DFT results

HSE06 hybrid DFT run on tetragonal CuCo₂Ti₃ [P4/mmm, No. 123] finished: volume = 13.2 Å³ per atom
HSE06 hybrid DFT run on trigonal ordered TaW₀.₅Mo₀.₅Co₄ [P3m1, No. 156] finished: density of electronic states g(E) within roughly 0.4 eV on either side of the Fermi level = 0.484 states/eV per atom, spin polarization near the Fermi level = -14.02 %, largest on-site spin moment = 2.235 μB